First-principles data

Bi3La4Sb in No. 221
functional: PW91
remark: doubtful: it includes the strain energy of another functional's geometry
energy of mixing from LaSb and LaBi in the Fm-3m structure: 2.514 meV/atom

In3La in No. 221
functional: PET-OMAD-S (machine-learned potential)
volume: 26.0 Å³ per atom